First-principles data

Q: What does r²SCAN+rVV10 give for Bi4O7 (space group P-1)?
A: The formation energy is -1.3 eV/atom.

Q: What does DFT-r2SCAN give for orthorhombic TaFeAs (space group Pnma, orthorhombic)?
A: The formation energy is -0.3 eV/atom.

As measured, CaSiF6 (tetragonal) has a formation enthalpy of -2824 kJ/mol (298.15 K).
Q: What does DFT-r2SCAN give for rhombohedral calcium silicofluoride (space group R-3, rhombohedral)?
A: The formation energy is -3.8 eV/atom.

Q: What does r²SCAN+rVV10 give for monoclinic HfSe₂S (space group P2₁/m, monoclinic)?
A: The formation energy is -1.3 eV/atom.

Task: estimate the r²SCAN+U result for NaFeSnO4 (space group Pmc21).
Answer: formation energy -1.9 eV/atom

Task: estimate the DFT-r2SCAN result for monoclinic Pd₄₈GeP₁₅ (space group Cm, monoclinic).
Answer: formation energy -0.5 eV/atom

Task: estimate the DFT-r2SCAN result for Dy2MgSnO6 (space group P21/c).
Answer: formation energy -3.1 eV/atom

Task: estimate the HSE06+D3 result for rhombohedral Sb₂SiS₄ (space group R-3m, rhombohedral).
Answer: formation energy -0.1 eV/atom

Task: estimate the DFT-r2SCAN result for monoclinic Li₃CaAg₂ (space group C2/m, monoclinic).
Answer: formation energy -0.2 eV/atom

Q: What does r²SCAN+rVV10 give for tetragonal Zr₄TaN₄ (space group I4/m, tetragonal)?
A: The formation energy is -1.7 eV/atom.

Task: estimate the r²SCANh result for Mg40Zn7SnN32 (space group Imm2).
Answer: formation energy -0.7 eV/atom

Task: estimate the HSE06+D3 result for monoclinic LiAlTeSe (space group Cc, monoclinic).
Answer: formation energy -1.0 eV/atom

Task: estimate the DFT-r2SCAN result for cubic Ni₆AlSi (space group Fm-3m, cubic).
Answer: formation energy -0.4 eV/atom

Task: estimate the DFT-r2SCAN result for tetragonal LaMg₆Ge₂ (space group P4/mmm, tetragonal).
Answer: formation energy -0.3 eV/atom

Q: What does DFT-r2SCAN give for MnPt8 (space group I4/mmm)?
A: The formation energy is -0.2 eV/atom.

Task: estimate the DFT-r2SCAN result for tetragonal Ti₃Co₄Ga (space group P4/mmm, tetragonal).
Answer: formation energy -0.4 eV/atom